## BiIn₃Te₂ (space group I4/mmm)
vdW-DF-cx results
computed E_gap: 0.00 eV